First-principles data

transition-state theory on rev-vdW-DF2//r2SCAN+rVV10 gives RuO4 adsorbed on a full inhibitor layer of (dimethylamino)trimethylsilane (bound by SiMe3(NMe2) → SiC5H14N* + ½ H2; 1.9 per nm²) on clean Ru(0001) surface (cell footprint 1.57 nm²) (remark: not checked against measurements; the inhibitors move aside, over an unknown barrier; with estimated vibrations) an Arrhenius activation energy Ea,des for desorption of the intact molecule, T = 250 °C of 2.08 eV, a log10 of the rate constant for non-dissociative desorption in s⁻¹ at 150 °C of -7.0, a log10 of the rate constant for non-dissociative desorption in s⁻¹ at 250 °C of -2.3 and a log10 of the rate constant for non-dissociative desorption in s⁻¹ at 350 °C of 0.9.